{"formula": "MgIr2Al2", "sg": "P4/mbm", "case": "193Ir Mössbauer resonance", "xc": "r²SCAN", "Ir isomer shift δ (vs. Ir metal) [mm/s]": 0.26}
{"formula": "Ba5AgP", "sg": "P2_1/m", "xc": "r²SCAN", "occupation n_5p per Ba atom": 6.0, "barium 5p band centre (filled states only, Fermi level at zero) [eV]": -14.59, "occupation n_4d per Ag atom": 9.9, "silver 4d band centre (filled states only, Fermi level at zero) [eV]": -4.94, "occupation n_3p per P atom": 5.0, "phosphorus 3p band centre (filled states only, Fermi level at zero) [eV]": -2.21}